According to vdW-DF-C09, a P atom occupying an O lattice site in pyrite-type iridium(IV) oxide (sublattice concentration 1/16) has a density of states within about 0.4 eV of the Fermi level of 0.589 states/eV per atom.
At the SOGGA level, Sn6PbGeSi4 in C222 shows an energy of formation of 0.16 eV per atom.
At the LDA level, neutral In on the Sb site (site 1 of 2) in In4 Sb3 Se1 in I4̄2m (calculated in a cell of 32 atoms) shows a density of states within about 0.4 eV of the Fermi level of 0.204 states/eV per atom.
According to r2SCAN, the (112̄0) face of Al4 Ni1 Pt1 Ru2 in R3̄m (10.5 Å thick layer) has a calculated band gap of 0.00 eV.